Computed values

Crystal & Case & Functional & Remark & Result \\
\hline
α-Al$_{2}$O$_{3}$ (surface orientation (0001), no adsorbates) & ordered monolayer of the carboxylic acid C13H23F3O2 (R-COOH → RCOO* + H*, R = 12,12,12-trifluorododecyl, H* on a surface anion), surface density 3.41 molecules per nm², 2 in each cell & rev-vdW-DF2 & not checked against measurements & reaction energy per molecule relative to the uncoated surface and gas-phase molecules (negative = favorable) -3.30 eV; area-normalized reaction energy with respect to the uncoated substrate and the vapor (negative values favorable) -11.2 eV/nm² \\
clean W(110) single-crystal surface & ordered monolayer of the thiol C11H22S (R-SH → RS* + ½ H2, R = undec-10-enyl), surface density 4.04 molecules per nm², 2 in each cell & rev-vdW-DF2 & not checked against measurements & reaction energy per molecule relative to the uncoated surface and gas-phase molecules (negative = favorable) -3.22 eV; area-normalized reaction energy with respect to the uncoated substrate and the vapor (negative values favorable) -13.0 eV/nm²; work function of the unfunctionalized surface 5.12 eV \\
bare Cu(100) & ordered monolayer of the thiol C2H6S (R-SH → RS* + ½ H2, R = ethyl), 4.51 molecules per nm², 2 per cell & rev-vdW-DF2 & not checked against measurements; without the metal adatoms that real thiolates bind & reaction energy per molecule relative to the uncoated surface and gas-phase molecules (negative = favorable) -1.53 eV; area-normalized reaction energy with respect to the uncoated substrate and the vapor (negative values favorable) -6.9 eV/nm² \\
unmodified TiN (100) surface & ordered monolayer of the thiol C12H10S (R-SH → RS* + ½ H2, R = biphenyl-4-yl), surface density 4.48 molecules per nm², 2 in each cell & rev-vdW-DF2 & not checked against measurements & reaction energy per molecule relative to the uncoated surface and gas-phase molecules (negative = favorable) -1.68 eV; area-normalized reaction energy with respect to the uncoated substrate and the vapor (negative values favorable) -7.5 eV/nm²; work function of the unfunctionalized surface 3.19 eV \\